DFT results

* SbAs2P (P4mm): DFT (r2SCAN) heat of formation 0.12 eV atom⁻¹
* Cs2TlUI8 (#2): r²SCAN+U maximum spin moment within an atomic sphere 1.65 Bohr magnetons
* RaFeBr4 (#98): hybrid DFT (HSE06) largest sphere-integrated Fe moment magnitude 3.55 Bohr magnetons
* C18H10Cl2O2S2 (#2): r²SCAN + SOC VB spin splitting 0.00 meV, valence-band spin-splitting coefficient α 0.00 eV Å, spin splitting ΔCB 0.00 meV, CB spin-splitting coefficient α 0.00 eV Å
* Ti3WMn2 (#123): DFT (r2SCAN) ωp 3.74 eV, rms Fermi velocity ⟨v_F²⟩^(1/2) 2.83 ×10⁵ m/s, interconnect figure of merit ρλ 10.7 ×10⁻¹⁶ Ω m², minimum plasma frequency 1.57 eV, max. plasma freq. 4.44 eV, resistivity × MFP along the best axis 7.79 ×10⁻¹⁶ Ω m²
* InPTe4 (#112): r²SCAN+rVV10 energy separation between the two highest valence bands 0.02 eV
* YScPdGa (#38): DFT (r2SCAN) width of the energy range where the principal components of Re ε differ in sign 0.00 eV, mean ε2 over 800–2500 nm (interband only, no Drude term) 36
* La6PdAl2 (P-62m): DFT (r2SCAN) average La Bader charge 0.78 e, average Pd Bader charge -1.77 e, average Al Bader charge -1.45 e